First-principles data

According to r2SCAN meta-GGA, Ca2LaMg [P4/mmm] has a mean atomic volume of 36 A^3/atom.
At the vdW-DF-cx level, MgCl2 [Fm-3m, #225] shows a total magnetic moment per atom of 0.0 μB/atom.
According to DFT (PBE), Na2FeTeO6 [P-1] has a total magnetic moment per atom of 0.0 μB/atom.
According to DFT (PBE), HgCr2Se4 [Fd-3m] has an E_form of -0.5 eV/atom.